Computed values

AuIr₂La₆Rh in R3, No. 146 / r2SCAN / states at the Fermi level per eV per atom of its element (La 5d) 0.68 / states at the Fermi level per eV per atom of its element (La 4f) 0.067 / states at the Fermi level per eV per atom of its element (Rh 4d) 0.12 / states at the Fermi level per eV per atom of its element (Ir 5d) 0.13 / states at the Fermi level per eV per atom of its element (Au 5d) 0.035
Cu₃Hf₂Pt in P4mm, No. 99 / r2SCAN (remark: metallic, and in good metals electrons carry most of the heat) / bulk over shear modulus 2.70 / longitudinal sound speed 4.27 km/s / transverse sound speed 2.13 km/s / mean sound speed 2.39 km/s / Debye temperature 285 K / minimum lattice thermal conductivity 0.76 W/(m K)
InPt₄Sn₃Y₂ in P-4m2, No. 115 / r2SCAN / states at the Fermi level per eV per atom of its element (Y 4d) 0.77 / states at the Fermi level per eV per atom of its element (Pt 5d) 0.31 / states at the Fermi level per eV per atom of its element (In 5s) 0.041 / states at the Fermi level per eV per atom of its element (In 5p) 0.34 / states at the Fermi level per eV per atom of its element (Sn 5s) 0.037 / states at the Fermi level per eV per atom of its element (Sn 5p) 0.37
L10 PtV / r2SCAN / mean Bader charge (V) 1.12 e / mean Bader charge (Pt) -1.12 e